{"compound": "amorphous 5:1:6 indium-gallium-zinc oxide", "system": "O atom (bonded to 2 In and 1 Zn; 1.50 Å from the defect) at interstitial H (charge +1; as a hydroxyl; nearest metals In at 2.4 Å, Zn at 2.5 Å, In at 2.6 Å, In at 2.7 Å and In at 3.0 Å)", "method": "HSE06 on r²SCAN geometries", "remark": "such values missed their lab check; a learned potential made the glass", "¹⁷O quadrupolar coupling constant C_Q [MHz]": 2.50}
{"compound": "amorphous Ga2O3 (a-Ga2O3)", "system": "O atom (bonded to 3 Ga at 1.82 to 1.98 Å), quenched structure 8, no defects", "method": "r²SCAN with semicore states", "remark": "such values missed their lab check; a learned potential made the glass", "¹⁷O quadrupolar coupling constant C_Q [MHz]": 5.79}